Simulation summary

Within LAK on r2SCAN geometries, a Zn atom (bonded to 4 O; 2.48 Å from the defect) at an O vacancy holding one H (charge +1; as H on metal; the missing O was bonded to 1 Ga and 2 Zn; nearest metals Zn at 2.1 Å, Ga at 2.2 Å, Zn at 2.5 Å, Zn at 3.3 Å and Ga at 3.8 Å) in low-density amorphous InGaZnO4 (5.53 g/cm³) (remark: such values missed their lab check; a learned potential made the glass; includes a lasting rearrangement of the glass) is found to have a ⁶⁷Zn NQCC (C_Q) of -26.2 MHz.